* hexagonal LaCuSb(10-13) slab (#194): r²SCAN specific surface energy 0.94 J/m2
* cubic ThW2 (#227): r²SCAN magnetic moment 0.00 μB/atom
* cubic CaMgNiH4 (#198): HSE computed electronic band gap 2.86 eV
* monoclinic Cs3HgInTeS3 (#14): r²SCAN cell volume per atom 38.3 A^3/atom
* rhombohedral InGaTe2 (#160): HSE computed electronic band gap 0.88 eV
* Ru3Pt (R-3m): r²SCAN crystal density 14.82 g/cm³, decomposition energy (negative if stable) 28 meV/atom, cohesive energy Ec 6.13 eV atom⁻¹, density of states at the Fermi level 1.02 per eV per atom
* rhombohedral In3P6N13(11-20) slab (#160): r²SCAN specific surface energy 2.21 J/m2
* Ni2AlTaO6 (R3): r2SCAN+U magnetic moment 0.00 μB/atom
* orthorhombic ZnAl2As2Te (#20): HSE computed electronic band gap 2.29 eV
* monoclinic Al2SiO5(10-1) slab (#12): r²SCAN specific surface energy 0.82 J/m2
* MgZnS2 (P-4m2), (112) surface: r²SCAN valence band maximum below the vacuum level 6.50 eV
* α-germanium selenide: r²SCAN magnetic moment 0.00 μB/atom
* Sc4Ge3 (I-43d): r2SCAN+rVV10 crystal density 4.74 g/cm³, decomposition energy (negative if stable) -2 meV/atom, cohesive energy Ec 5.10 eV atom⁻¹, density of states at the Fermi level 0.11 per eV per atom
* Ag8CdIn7Te8S7At (P1): HSEsol ΔHf -0.41 eV atom⁻¹
* orthorhombic silicon carbide (#31): r²SCAN crystal density 3.18 g/cm³, cohesive energy Ec 6.40 eV atom⁻¹ [measured: SiC (4H, P63mc): density 3.2 g/cm³; SiC (zincblende, F-43m): cohesive energy 6.37 eV per atom]
* CsCl-type nickel beryllide(100) slab: r²SCAN specific surface energy 2.80 J/m2
* LiMg7Hg23BS32 (Cm): HSEsol ΔHf -0.57 eV atom⁻¹
* monoclinic Hf8Ti16O47Te (#8): r²SCAN crystal density 6.11 g/cm³, decomposition energy (negative if stable) 70 meV/atom, cohesive energy Ec 7.00 eV atom⁻¹
* LiNbO2 (Cm), neutral Nb vacancy: r²SCAN change in net magnetic moment per vacancy 1 μ_B
* orthorhombic SiSF2(010) slab (#38): r2SCAN+rVV10 valence band maximum below the vacuum level 7.76 eV
* Ba4Ni3Cr(P2O7)4 (P1): r2SCAN+U crystal density 4.05 g/cm³, decomposition energy (negative if stable) 83 meV/atom
* tetragonal FeNi8Ga3 (#123): r²SCAN magnetic moment 0.43 μB/atom
* wakefieldite (yttrium orthovanadate): HSE computed electronic band gap 4.59 eV [measured: band gap 3.5 eV (host of activated phosphor)]
* TiGeO4 (Pmn21): r²SCAN optical dielectric constant calculated with r2SCAN 5.38